Computed values

formula, space group, theory, result
C15H17N3O3, P-1, r2SCAN+rVV10, ΔEf -0.20 eV/atom
FeTaB, P-62m, r²SCAN, density of states at the Fermi energy 0.39 per eV per atom
Fr3InP2, Ibam, r2SCAN+rVV10, V/N 39.2 Å³/atom
ZrBaLi2S4, I-42m, r²SCAN, hole effective mass mh* in the (001) plane 1.4 m₀; hole effective mass along [001] 1.0 m₀
AmK2F6, Immm, r²SCAN, V/N 16.7 Å³/atom
GaNi4La2P3, P-4m2, r²SCAN, "absorption cross section per particle volume (C_abs/V) for a small sphere immersed in water, 400 to 700 nm 17 μm²/μm³; absorption cross section per particle volume (C_abs/V) for a small sphere immersed in water, 700 to 1350 nm 8.6 μm²/μm³"
C2H6N4O4PRb, Fdd2, r2SCAN+rVV10, mean Bader charge on rubidium atoms 0.90 e; mean Bader charge on carbon atoms 2.00 e; mean Bader charge on phosphorus atoms 3.77 e; mean Bader charge on oxygen atoms -1.42 e; mean Bader charge on nitrogen atoms -1.48 e; mean Bader charge on hydrogen atoms 0.49 e
Y3LaSr3Te8, R-3m, HSE06, theoretical electronic band gap 0.00 eV
Ni6Nb6Ta, R-3m, r²SCAN, ΔEf -0.23 eV/atom
Pd4HfMg2Sc, R-3m, r²SCAN, imaginary dielectric function ε2 (interband only) at 0.5 eV 80; imaginary dielectric function ε2 (interband only) at 0.75 eV 29; imaginary dielectric function ε2 (interband only) at 1 eV 9.9; imaginary dielectric function ε2 (interband only) at 1.25 eV 4.7; imaginary dielectric function ε2 (interband only) at 1.5 eV 3.1; imaginary dielectric function ε2 (interband only) at 2 eV 5.5
Ba2ZnZrS5, Cmc21, r2SCAN+rVV10, linear pressure coefficient of Eg -41.3 meV/GPa; theoretical slope of Eg versus the natural logarithm of volume 2.10 eV; theoretical volume deformation potential of the minimum direct band gap 1.77 eV; bulk modulus of elasticity 50.9 GPa
BaBi2CoO10P2, P21/c, HSE06, theoretical minimum direct band gap 4.12 eV; theoretical SOC-corrected band gap 3.60 eV
Ru2Sr3O9, P-1, r²SCAN, mean Bader charge on strontium atoms 1.67 e; mean Bader charge on ruthenium atoms 2.17 e; mean Bader charge on oxygen atoms -1.04 e
IrNiZn2O6, P21/c, r2SCAN+U, linear pressure coefficient of Eg -7.1 meV/GPa; theoretical slope of Eg versus the natural logarithm of volume 1.26 eV; theoretical volume deformation potential of the minimum direct band gap 0.71 eV; log-log slope of magnetic moment versus volume 0.47; bulk modulus of elasticity 178 GPa
ZnBaSi, P63/mmc, r²SCAN, bare Drude plasma energy 1.72 eV; smallest principal value of unscreened ħω_p 0.94 eV; lowest plasmon frequency 10.51 eV; opaque-surface solar absorptance α_sol 58 %; fraction of daylight transmitted by a 10-nm-thick film 45 %; hyperbolic bandwidth 0.00 eV
Zr6Co2Sn, Immm, r²SCAN, Co–Co nearest-neighbor distance 2.51 Å; shortest Zr–Co distance 2.57 Å; shortest Co–Sn distance 2.92 Å; shortest Zr–Sn distance 2.95 Å